Task: estimate the r2SCAN+rVV10 result for a loss peak (mostly the O-H stretch of OH bonded to In) in the infrared difference spectrum (after less before, reacting groups only, field normal to the surface, 20 cm-1 line width) of the step In-O-H* + HfCl4 → In-O-HfCl3* + HCl (earlier: InMe3 binds at O-H and loses Me as CH4, then H2O replaces the grafted group's Me with OH, releasing CH4 (twice)) on low-cristobalite SiO2(101) (single-silanol coverage: 4.9 nm⁻²) (cell area 1.6 nm²) (remark: such values missed their lab check in r2SCAN+rVV10; the product may have lower forms).
Answer: harmonic frequency ω 3802 cm⁻¹